Calculated properties

Compound, Symmetry, Functional, Remark, Result
intermetallic WPt₇, Fm-3m, PET-OMat-S (machine-learned potential), without LO-TO splitting, highest optical phonon frequency at Γ 184 cm⁻¹
NiPt₂Ti₂ZrGe₃, Cm, DFT-PBEsol, -, theoretical bandgap energy 0.7 eV